crystal, space group, functional, largest spin moment on one atom [μB], experiment
cubic perovskite KNiF3, Pm-3m, r²SCAN, 1.714, "ordered moment 1.9 μB (perovskite, for Ni, neutron diffraction)"